A substitutional Rh impurity in elemental silicon (charge 0, spin 1/2, about C3v symmetry, nucleus: Si with 4 Si at 2.34 to 2.35 Å, 2.34 Å from the atom with the most spin, mean of 3 alike) was studied in DD-PBE0 on HSE06 geometries (remark: sensitive to the k-mesh), where its spin density integrated over the atom's Voronoi cell equals 0.016 electrons.
A substitutional B impurity at the C site in 4H-carborundum (P6₃mc) (4H polytype, charge +1, spin 1, on the quasi-cubic site of C, about Cs symmetry, nucleus: Si with 4 C at 1.88 to 1.90 Å, 4.77 Å from the atom with the most spin, mean of 2 alike) was studied in DD-PBE0 on HSE06 geometries (remark: the ground state is unsure), where its spin density integrated over the atom's Voronoi cell equals 0.013 electrons.